{"formula": "Sr2Rh2Si", "sg": "C2/c", "xc": "r2SCAN meta-GGA", "formation energy [eV atom⁻¹]": -0.64}
{"formula": "barium metatantalate", "sg": "P-31m", "xc": "r²SCAN+rVV10", "density [g/cm3]": 7.12, "signed distance to the hull of all other phases (positive above) [meV atom⁻¹]": 35, "E_coh [eV atom⁻¹]": 7.30, "measured": "BaTa2O6 (hexagonal, P6/mmm): density = 7.65 g/cm³ (experimental density)"}
{"formula": "Ni2Rh", "sg": "Immm", "xc": "r2SCAN meta-GGA", "density [g/cm3]": 10.31, "signed distance to the hull of all other phases (positive above) [meV atom⁻¹]": 6, "E_coh [eV atom⁻¹]": 4.89, "D(EF) [per eV per atom]": 0.74}
{"formula": "NbSc2B6", "sg": "P6/mmm", "xc": "r2SCAN meta-GGA", "shear elastic modulus [GPa]": 239, "elastic modulus [GPa]": 533}